Calculated properties

crystal & space group & system & theory & remark & result \\
\hline
Li/Si co-substituted GaN in the layered hexagonal phase, kept flat, with cation-site fractions of 2.08% and 4.17%, respectively & - & relaxed lattice parameters and positions (zero stress), one Ga45Si2LiN48 SQS, no configurational averaging & HSE06 on r2SCAN+rVV10 geometries & not checked against measurements & E − E_wz 471.7 meV per formula unit \\
a Si vacancy near the interface of Si4O5N2 on Si(001) & - & 1.0 Å into the Si from interface 1, at a site bonded to 1 O + 3 Si & HSE & one site in one model & total spin magnetic moment (q = 0) 0.00 μ_B; minimum cross-vacancy O-Si distance, q = 0 1.72 Å \\
α-cristobalite SiO2(101) with 4.9 single silanols per nm² & - & reaction O-BMe2* + NH3 → O-BMe(NH2)* + CH4 (co-reactant's ligand exchange; following O-H* + BMe3 → O-BMe2* + CH4; the grafted B is bonded to one O of the surface), 1.63 nm² cell & HSE06-D3(BJ)//r2SCAN+rVV10 with a CCSD(T) cluster correction & not checked against measurements & reactant adsorption energy (negative if bound) -1.01 eV; ΔE_rxn (separated reactants → separated products) -1.26 eV; ΔE_rxn from separated reactants to products still adsorbed on the surface -1.45 eV; E_des of the gas-phase product 0.19 eV \\
sphalerite-type ZnS with Cd occupying 8.33% of the cation sublattice & - & relaxed lattice parameters and positions (zero stress), one Zn44Cd4S48 SQS, no configurational averaging & HSE06 on r2SCAN+rVV10 geometries & not checked against measurements & valence band offset relative to the wurtzite phase (anion-aligned) -0.01 eV; CBM offset from the wurtzite phase with alignment at the anions -0.08 eV \\
β-Si3N4(0001) (NH2: 6.0/nm², NH: 6.0/nm²) & - & reaction Ga-N-H* + BCl3 → Ga-N-BCl2* + HCl (next cycle's ligand exchange; following N-H* + GaMe3 → N-GaMe2* + CH4 and then N-GaMe2* + NH3 → N-GaMe(NH2)* + CH4 and then N-GaMe(NH2)* + NH3 → N-Ga(NH2)2* + CH4; the grafted Ga is bonded to one N and one NH2 of the surface), A_cell = 1.50 nm² & r2SCAN+rVV10 & - & final length of the B-N bond formed in the reaction 1.36 Å \\
molybdenum carbide (Mo2C) & Pbcn & fluorine interstitial, HF and H2 partial pressures of 1 bar each, compound formation neglected & RPBE on rescaled r2SCAN geometries & not checked against measurements & log10 of the equilibrium concentration of dissolved F in atoms per host atom at 100 °C -55.3; log10 of the equilibrium concentration of dissolved F in atoms per host atom at 400 °C -32.6; log10 of the equilibrium concentration of dissolved F in atoms per host atom at 800 °C -22.0 \\
rutile TiO2 & - & pair made of gallium incorporated on the titanium sublattice and a vacant oxygen site, charge 0, spin 1/2, about C1 symmetry, nucleus: O with 3 Ti at 1.86 to 2.01 Å, 2.01 Å from the atom with the most spin & PBEsol on HSE06 geometries & the defect's images may have set the spin's place; the sign means little, as η is near 1 & e²qQ/h for ¹⁷O -1.07 MHz \\
hydroxylated bixbyite In2O3(111) surface with a bridging OH density of 3.4 nm⁻² & - & reaction O-InMe2* + OH → O-InMe(OH)* + Me (ligand's substitution by a radical; following O-H* + InMe3 → O-InMe2* + CH4; the grafted In is bonded to one O and one OH of the surface), in-plane supercell area 1.78 nm² & HSE06-D3(BJ)//r2SCAN+rVV10 & not checked against measurements; other bonds change too & ΔE_rxn from the separated reactants to the separated products -0.99 eV; desorption energy of the gas-phase product 0.19 eV \\